Computed values

Task: estimate the DFT-r2SCAN result for HgCd2S2Te (space group P3m1, No. 156).
Answer: formation enthalpy -0.5 eV/atom